Computed values

[HSE06 hybrid DFT] MnPb₃S₂Te₂ (R3̄m): total magnetic moment per atom = 0.6 μB per atom
[r2SCAN+SOC] Ba₂CoB₂O₆ (R3̄m): total magnetic moment per atom = 0.3 μB per atom
[SCAN] Sc₂FeCo (P4/mmm): total magnetic moment per atom = 0.4 μB per atom
[r2SCAN meta-GGA] Ni7Zn (Fm-3m) (remark: doubtful): total magnetic moment per atom = 0.5 μB per atom
[LAK] VPt₇ (Fm3̄m), at p = 8 GPa (remark: doubtful): total magnetic moment per atom = 0.1 μB per atom
[r2SCAN meta-GGA] AuCuFe2O4 (P-6m2), +1.2% biaxial strain in the (0001) plane: total magnetic moment per atom = 1.2 μB per atom
[TM] Hf3TaMn4 (P4/mmm): total magnetic moment per atom = 0.2 μB per atom
[DFT-LDA] Mn₃Ge (Pm3̄m), ε_[001] = +3%, uniaxial: total magnetic moment per atom = 1.2 μB per atom [expt.: unstrained Mn3Ge (D0_22, I4/mmm): saturation moment per atom = 0.23 μB (298 K, composition Mn3.4Ge)]